Computed values

* Ti_W substitutional defect at the coincidence-site interface of tetragonal-phase WSi2(110) and N-terminated TiN(111), substitutional at the most loosely packed W site, 0.71 nm² per solute, 4:9 supercell matching, rotation 0.2°, in-plane strain in TiN of 1.2% and 0.4%: DFT (r2SCAN) (remark: not checked against measurements; an idealized interface, with no sites tried inside the TiN) segregation energy from a substitutional site in bulk WSi2 (negative if bound) 0.47 eV